- the reaction (CH3)2NNH2* → N(CH3)2* + NH2* on Ru(0001) precovered with 1.3 dmpd per nm², 1.59 nm² cell, dmpd: 2,4-dimethylpentadienyl: RPBE//rev-vdW-DF2 (remark: the clean surface's cell may differ in width) transition-state destabilization relative to the clean surface, both energies referenced to the gas (positive = less stable) 0.48 eV